Calculated properties

Q: What does r2SCAN meta-GGA give for TlMn2AsSe in No. 107?
A: The total magnetic moment per atom is 0.00 μ_B/atom.